Simulation summary

α-cristobalite SiO2(101) with 4.9 single silanols per nm², band of the antisymmetric deformation of CH3 bonded to Si (6 modes per cell) at the reacting site before the step O-SiMe3* + Sn(NMe2)4 → O-Sn(NMe2)3* + SiMe3(NMe2) (earlier: SiMe3(NMe2) binds at O-H and loses NMe2 as HNMe2), 1.6 nm² cell | rev-vdW-DF2 (remark: not checked against measurements) | absolute IR intensity A per cell (E-field perpendicular to the surface) 9.2 km/mol
NH2/NH-terminated amorphous Si3N4 (4.3 NH2/nm², 4.3 NH/nm²), band of the antisymmetric C-H stretch of CH3 bonded to N (the 2nd highest in wavenumber of 3 such; 4 modes per cell) at the reacting site after the step N-H* + Hf(NMe2)4 → N-Hf(NMe2)3* + HNMe2, in-plane cell area of 1.2 nm² | rev-vdW-DF2 (remark: not checked against measurements; one small patch, and a learned potential made the glass; the product may have lower forms) | absolute IR intensity A per cell (E-field perpendicular to the surface) 3.0 km/mol
(2×1)-reconstructed Si(100) surface with each dimer atom capped by a single H, band of the umbrella of CH3 bonded to N (2 modes per cell) at the reacting site after the step Si-H* + Mo(NtBu)2(NMe2)2 → Si-Mo(NtBu)2(NMe2)* + HNMe2, in-plane cell area of 1.2 nm² | rev-vdW-DF2 (remark: not checked against measurements; the product may have lower forms) | absolute IR intensity A per cell (E-field perpendicular to the surface) 0.8 km/mol